Calculated properties

According to GGA-PBEsol, orthorhombic FrK$_3$Cl$_4$ (#65) (remark: doubtful) has a directionally averaged hole effective mass (harmonic mean) of 1.598 m_e.